Calculated properties

ZrAu3NaTe4 (P-43m), neutral zirconium antisite on the sodium site (Zr_{Na}), 36-atom cell / HSE06+SOC / largest orbital moment magnitude on any atom 0.100 Bohr magnetons